r²SCAN+rVV10 with HSE06 band edges run on hexagonal Pt2B(0001)/ferroelectric orthorhombic HfO2(210) stack (remark: this method failed a lab check: a barrier's change between two metals on one substrate) finished: n-type Schottky barrier = 3.05 eV, p-type Schottky barrier = 2.99 eV
DFT-HSE06 run on Al substituting for Si at the IrSi(001)/Si(111) interface, 1.3×10¹⁴ per cm² (remark: another sort of site lies lower; an idealized interface; the same calculation in r2SCAN failed its lab check) finished: n-type Schottky barrier height = 0.68 eV, ΦBp = 0.47 eV
r²SCAN with HSE06 band edges run on ZrCu5/O-terminated diamond(110) metal-semiconductor junction (remark: this method failed its lab check) finished: n-type Schottky barrier = 4.08 eV, p-type Schottky barrier = 1.22 eV
DFT-HSE06 run on As_Si substitutional impurity at the NiSi(001)∥Si(001) interface, 1.12×10¹⁴ per cm² (remark: an idealized interface; the same calculation in r2SCAN failed its lab check) finished: n-type Schottky barrier height = 0.75 eV, ΦBp = 0.40 eV